First-principles data

formula	space group	method	average first-shell bond length around the Y site [Å]
Y3AlO6	Cm, monoclinic	GGA-PBE	2.256